α-quartz silicon dioxide (#154), P–C defect pair (PSi–CO), in its lowest form at each charge | DD-r2SCAN (remark: not checked against measurements) | defect relaxation volume for q = 0 1.1 Å^3
monoclinic zirconium dioxide, Ti–Hf defect pair (TiZr–HfZr), charge -1, spin 1/2, about C1 symmetry, nucleus: Ti with 7 O at 2.03 to 2.34 Å, part of the defect and with the most spin | DD-PBE0 on HSE06 geometries | spin density integrated over the atom's Voronoi cell 0.896 electrons
beta-Si₃N₄ (0001) surface bearing 6.0 NH₂ and 6.0 NH per nm², etch step (*N)2(*NH)Si(NH2) + HF(g) + H2O(g) → (*N)(*NH)SiF(NH2) + *NH + H2O(g) (HF breaking the Si-N back bond (to *N), with H2O as the proton's relay), 1.50 nm² cell | RPBE//r2SCAN+rVV10 (remark: r2SCAN+rVV10 missed its lab check on barriers) | energy barrier from the adsorbed state 2.42 eV | ETS − E_separated reactants 1.75 eV | reverse activation barrier relative to the adsorbed products 0.59 eV
reaction Rh(MeCp)(chd)* → Rh(cyclo[CH2CHCHCHCHCH])(MeCp)* + H* on Rh(211), chd: 1,3-cyclohexadiene | harmonic transition-state theory on RPBE//rev-vdW-DF2 (remark: an adsorbate's ring lies on the surface, and has nearly left its metal; DFT didn't follow the whole path) | decadic logarithm of the forward rate coefficient in s⁻¹ at 200 °C 12.7 | decadic logarithm of the forward rate coefficient in s⁻¹ at 300 °C 12.8 | decadic logarithm of the forward rate coefficient in s⁻¹ at 400 °C 12.8
sinoite (disilicon dinitride oxide), O–N defect pair (ON–NO), charge -1, spin 1/2, about C1 symmetry, nucleus: O with 2 Si at 1.62 Å, 3.5 Å from the atom with the most spin | r2SCAN on HSE06 geometries (remark: this charge is never the stable one; in a test radical the isotropic part was over 25% off the all-electron value) | isotropic hyperfine parameter a for ¹⁷O -9.51 MHz | A_dip(¹⁷O) (A∥ = A_iso + 2A_dip) -1.65 MHz
diamond cubic silicon, B–Au defect pair (BSi–AuSi), net spin 2 μB at charge 0 and 3 μB at charge -1 | DD-r2SCAN (remark: the spin is unsure; the pair isn't bound at some charges; such barriers missed their lab check, and real ones can be far lower) | electron capture barrier Eb (classical, CCD, initial charge state q = 0) 0.78 eV | electron capture barrier from Marcus theory (initial charge state 0) 0.80 eV | nonradiative hole capture barrier in the Marcus approximation, charge state -1 before capture 0.61 eV
an adatom of Ni on free-standing monolayer WSe2 (2H) under 2% biaxial compression | r2SCAN+rVV10 + spin-orbit coupling (remark: such values missed their lab check) | (0/+) thermodynamic transition level above the valence band edge -0.35 eV | (0/+) thermodynamic transition level below the conduction band edge 1.77 eV | charge-state transition energy E(+1/0) on the absolute vacuum scale -5.38 eV
bare Co(0001), surface Co atom (bonded to 9 Co, and to N of the adsorbate; 0.2 Å above the adsorbate-free surface's top heavy atom) beside reacted SiMe3(NHSiMe3) (split into C5H16NSi2 (on Co) and CH3 (on Co)), coverage 0.68 per nm² | r2SCAN on r2SCAN+rVV10 geometries (remark: other products may be lower) | ground-state q_Bader(Co) 0.16 e | atoms-in-molecules (AIM) charge on Co with the core vacancy present and its charge counted 0.04 e | ground-state local spin moment of Co 1.80 μB | local spin magnetic moment on Co in the core-hole state 0.50 μB
polar orthorhombic (Pca21) ZrO2 with Lu on 6.25% of the cation sites and compensating vacancies on 1.56% of the O sites, (111) film at -2% biaxial strain, one quasi-random Zr30Lu2O63 cell, uniform polarization reversal through the tetragonal structure | LDA (remark: not checked against measurements) | energy difference between the reversed and initial states at fixed dopant positions 6.9 meV per formula unit | half of the polarisation reversal 2P_s along the c-axis 53.0 μC cm⁻²
gaseous SiF3(iPr-amd), name: (N,N'-diisopropylacetamidinato)trifluorosilane | binary-encounter-Bethe (BEB) theory on Hartree-Fock orbitals with an ωB97M-V threshold (remark: not checked against measurements) | electron impact energy at maximum σ_ion 87 eV
clean (110) surface of molybdenum, C atom (in C8H24N4Ta; bonded to 3 H and N; one of 8 alike) of reacted Ta(NMe2)5 (split into C8H24N4Ta (on Mo) and C2H6N (on Mo)), coverage 0.89 per nm² | r2SCAN ΔSCF on r2SCAN+rVV10 geometries (remark: not checked against measurements; other products may be lower) | initial-state part of the C 1s shift (relative to C bonded to 3 H and N in gaseous Ta(NMe2)5, after adding the adsorbate-free surface's work function) 1.57 eV
substitutional Si on the Hf site near the interface of orthorhombic Hf₀.₅Zr₀.₅O₂(100) on amorphous SiO₂, 0.1 Å into the amorphous SiO2 from interface 1, at a site bonded to 6 O | HSE06 (remark: one site in one model; includes a wider rearrangement of the stack; not converged with the cell's size; this method missed its lab check; includes rebonding) | mass-weighted atomic displacement on charge capture or emission, ΔQ (0/-2) 15.0 amu^½ Å